crystal & space group & case & functional & result \\
\hline
hexagonal ordered Ta0.5Nb0.5WS2Se2 & P-6m2 & - & GFN1-xTB (tight binding) & density of states within about 0.4 eV of the Fermi level 0.552 states/eV per atom \\
trigonal Hf4Nb2CN5 & P-3m1 & - & PBEsol & density of states within about 0.4 eV of the Fermi level 0.242 states/eV per atom \\
SbBN2 & Amm2 & on the lattice of AlBN2 & LDA & density of states within about 0.4 eV of the Fermi level 0.310 states/eV per atom \\
monoclinic FeCoPtNi & Pm & -0.75% uniaxial strain along [100] & r²SCAN & density of states within about 0.4 eV of the Fermi level 0.779 states/eV per atom; spin polarisation near the Fermi level -60.21 %; largest spin moment on one atom 3.056 μB \\